The Cl<sub>O</sub>–Nb<sub>Zr</sub> complex in m-ZrO<sub>2</sub> (charge +1, spin 1/2, on the O site with 3 Zr at a mean 2.09 Å, about C1 symmetry, nucleus: Nb with 6 O at 2.03 to 2.20 Å and 1 Cl at 2.37 Å, part of the defect and with the most spin) was studied in r²SCAN on HSE06 geometries (remark: transition-metal guests' couplings missed their lab check; the orbital term is left out, and may be large; in a test radical the isotropic part was over 25% off the all-electron value), where its dipolar ⁹³Nb hyperfine coupling T (A∥ = A<sub>iso</sub> + 2T) equals -72.0 MHz.